r2SCAN+rVV10 predicts that pristine InP(110) after adsorption of 0.7 HF/nm² (surface area of 1.47 nm² per cell) (remark: from a provisional projection) has a mean ICOHP of the intact back bonds to P before the modification (surface In bonded to 1 F of the added atoms) of -4.89 eV and a mean ICOHP of the intact back bonds to P after the modification (surface In bonded to 1 F of the added atoms) of -4.34 eV.